At the rev-vdW-DF2//r2SCAN+rVV10 level, PhSH adsorbed on amorphous SiO2 with 4.1 Si-CH3 per nm² (coverage 0.69 per nm², intact) (remark: not checked against measurements; one small patch, and a learned potential made the glass) shows a binding energy to the surface (negative if bound) of -0.71 eV.